Computed values

r²SCAN+rVV10 gives Mg$_{5}$Rb$_{5}$CsBr$_{2}$Cl$_{14}$ (I4mm) (no spin) a density of 3.12 g/cm3 and a cohesive energy of 3.54 eV atom⁻¹.
When TiS2 (P-3m1) is measured, the density is 3.24 g/cm³ and the cohesive energy is 4.94 eV per atom (heats of formation). r²SCAN+rVV10 predicts that TiS$_{2}$ (Pnma) has a density of 3.24 g/cm3, an E$_{hull}$ (compound itself excluded from the hull) of 38 meV per atom and a cohesive energy of 5.17 eV atom⁻¹.
r²SCAN gives Zn$_{2}$Y (Imma) a density of 6.17 g/cm3, an E$_{hull}$ (compound itself excluded from the hull) of -50 meV per atom, a cohesive energy of 2.81 eV atom⁻¹ and a DOS at E$_{F}$ of 0.52 per eV per atom.
r²SCAN gives Pt$_{3}$Ba$_{2}$O$_{8}$ (R-3m) a density of 8.10 g/cm3, an E$_{hull}$ (compound itself excluded from the hull) of 60 meV per atom and a cohesive energy of 4.79 eV atom⁻¹.